RPBE gives substitutional Cl on the Cu sublattice at the (211) twin boundary of θ-CuAl2 (with 1.36 solute atoms per square nanometre) (remark: not checked against measurements; may include another fault beside the boundary) an energy of segregation from the same kind of site in bulk CuAl2 to the most stable site (negative if bound) of -0.67 eV.